| formula | system | method | remark | segregation energy from the film's middle (negative if favorable) [eV per N] |
|---|---|---|---|---|
| unsupported 6-cation-layer slab model of the rutile (P42/mnm) GeO₂ (110) surface | 2×1 surface cell, unpassivated, 2 N substituting O plus 1 O vacancy per 36 Å² cell, dopants in the outermost cation layer | r2SCAN on r2SCAN+rVV10 geometries | the same calculation in r2SCAN+rVV10 missed its lab check | -0.928 |
| a free-standing (100) film of 6 cation layers cut from polar orthorhombic (Pca21) Hf0.5Zr0.5O2 | polar axis c, Hf and Zr in alternate planes, 1×2 cell, bare, doped with 1 N for O and 1 F for O per 51 Å² cell, dopants in the outermost cation layer at the face with the lower vacuum level before doping | one-shot HSE06 on r2SCAN+rVV10 orbitals and geometries | the same calculation in r2SCAN+rVV10 missed its lab check; the doped film is only metastable; the doped film is only metastable with the dopants in the middle | -0.869 |
| a free-standing (001) film of 6 cation layers cut from antipolar orthorhombic (Pbca) HfO2 | indexed on a 10.0 × 5.2 × 5.0 Å cell, bare, doped with 2 N for O and 1 O vacancy per 52 Å² cell, dopants in the outermost cation layer | r2SCAN+rVV10 | this method missed its lab check; includes a rearrangement of a face with the dopants in the middle | -1.126 |